When AgGeTaO5 in C2/c is calculated with r2SCAN, the electron effective mass along a direction 3° from the reciprocal axis c* is 0.53 m_0, the electron mass parallel to the b-axis is 0.65 m_0 and the m_e* (3° from [100]) is 1.0 m_0. When Zr6Co2Ag in Immm is calculated with r2SCAN, the mean interband ε″ (800–2500 nm) is 50. When Na2MgHfTe4 in P2/m is calculated with r2SCAN+rVV10 shifted to the HSE06 gap, the long-wavelength index of refraction is 2.95, the high-frequency dielectric constant is 8.70, the n at 589 nm is 3.69, the long-wavelength refractive-index anisotropy is 0.522, the 589 nm birefringence is 1.000 and the energy at which direct absorption first reaches 1 per micrometre is 0.92 eV. We ran r2SCAN shifted to the HSE06 gap on LaIn(PO4)2 in P-3 and found that its energy at which direct absorption first reaches 1 per micrometre is 6.63 eV, its calculated onset energy in excess of the band gap E_g is 0.35 eV, its energy at which direct absorption first reaches 10 per micrometre is 6.74 eV, its α_direct at λ = 589 nm is 0.00 per μm and its limiting efficiency of a 0.5-micrometre-thick solar cell based on the direct absorption spectrum is 0.0 %. When AgPdAuF6 in P42nm is calculated with r2SCAN shifted to the HSE06 gap, the calculated onset energy in excess of the band gap E_g is 0.05 eV, the energy at which direct absorption first reaches 10 per micrometre is 1.49 eV, the α_direct at λ = 589 nm is 68 per μm and the limiting efficiency of a 0.5-micrometre-thick solar cell based on the direct absorption spectrum is 31.7 %. We ran r2SCAN on SrGa6 in P4/mmm and found that its width of the energy range where the principal components of Re ε differ in sign is 0.00 eV and its mean interband ε″ (800–2500 nm) is 28. We ran r2SCAN+rVV10 shifted to the HSE06 gap on Cs2CeIn2As4 in C2/m and found that its long-wavelength index of refraction is 3.01, its high-frequency dielectric constant is 9.09, its n at 589 nm is 3.48, its long-wavelength refractive-index anisotropy is 0.452, its 589 nm birefringence is 0.744 and its energy at which direct absorption first reaches 1 per micrometre is 1.42 eV. When V6W5Mo in Immm is calculated with r2SCAN, the ρλ product along the least favorable axis is 6.82 ×10⁻¹⁶ Ω m². We ran r2SCAN shifted to the HSE06 gap on MgAs4 in P4_12_12 and found that its long-wavelength index of refraction is 3.33, its high-frequency dielectric constant is 11.1, its n at 589 nm is 4.02, its long-wavelength refractive-index anisotropy is 0.160, its 589 nm birefringence is 0.112 and its energy at which direct absorption first reaches 1 per micrometre is 1.63 eV. When RbY3F10 in Fm-3m is calculated with r2SCAN, the mean Bader atomic volume of rubidium is 23.1 Å3, the mean Bader atomic volume of yttrium is 11.7 Å3 and the mean Bader atomic volume of fluorine is 13.6 Å3. We ran r2SCAN on cubic perovskite BaRuO3 in Pm-3m and found that its abs. cross section per particle volume (small sphere in water, 400–700 nm) is 9.6 μm²/μm³ and its abs. cross section per particle volume (small sphere in water, 700–1350 nm) is 29 μm²/μm³. When Na5GdMo4O16 in I4_1/a is calculated with r2SCAN, the effective density of states in the valence band at 300 K is 8.6e+20 per cm³, the separation of the two highest valence bands in the VBM spin channel is 0.00 eV and the magnitude of the VBM offset between spin channels is 0.02 eV.